Computed values

At the ωB97M-V/SMD//B3LYP-D4 level, the intermediate in the aqueous oxidation of the Ge-Ge bond of GeH-Ge at a corner of a ten-atom cage cut from germanium and capped with H, as on a (111) face (a cluster model of germanium) by HO2⁻ (3 further explicit waters, etchant at 1 mol/L, multistep oxidation; at this point: with the bond whole) shows a Ge-Ge Wiberg bond order (bond to the leaving group) of 0.72, an intrinsic atomic orbital charge on the central Ge of -0.05 e and an intrinsic atomic orbital charge on the leaving Ge of 0.43 e.

At the HSE06 level, Si-on-Hf substitution near the interface between an orthorhombic Hf$_{0.5}$Zr$_{0.5}$O$_{2}$(100) overlayer and amorphous SiO$_{2}$ (site in the amorphous SiO$_{2}$ film, 0.1 Å off interface 1, CN = 6 (O)) (remark: one site in one model; a metastable level; includes a wider rearrangement of the stack; not converged with the cell's size; this method missed its lab check) shows a transition level above valence band of orthorhombic Hf0.5Zr0.5O2 (0/-1) of 5.50 eV, a transition level below conduction band of orthorhombic Hf0.5Zr0.5O2 (0/-1) of 0.06 eV, a transition level above valence band of amorphous SiO2 (0/-1) of 6.06 eV, a transition level below conduction band of amorphous SiO2 (0/-1) of 1.41 eV, a transition level above valence band of orthorhombic Hf0.5Zr0.5O2 (-1/-2) of 4.59 eV and a transition level below conduction band of orthorhombic Hf0.5Zr0.5O2 (-1/-2) of 0.97 eV.

According to r2SCAN-D4/SMD//B3LYP-D4, the aqueous cleavage of the Si-H bond of Si(OH)3-H by F⁻ with NH4⁺ (3 further explicit waters, etchant at 1 mol/L, its parts already together, associative path) (remark: this method missed its lab check) has a Gibbs energy barrier at 25 °C (largest rise from the reactants or any minimum reached first) of 55.7 kJ/mol and a log10 of the Eyring rate per bond in s⁻¹ (25 °C, 1 mol/L of preassociated etchant) of 3.0.

At the r2SCAN+rVV10//rev-vdW-DF2 level, the reaction 1/2 [Cu(iPr-amd)]2(g) + 3 AlH3(N(CH3)3)(g) → CuAl2(s) + AlH2(iPr-amd)(g) + 3 N(CH3)3(g) + 7/2 H2(g) (iPr-amd: N,N'-diisopropylacetamidinate) (remark: this method missed its lab check, putting depositions too far uphill) shows a reaction free energy with each gas at 1 bar (200 °C) of -4.26 eV, a reaction free energy with each gas at 1 bar (300 °C) of -4.76 eV and a reaction free energy with each gas at 1 bar (400 °C) of -5.27 eV.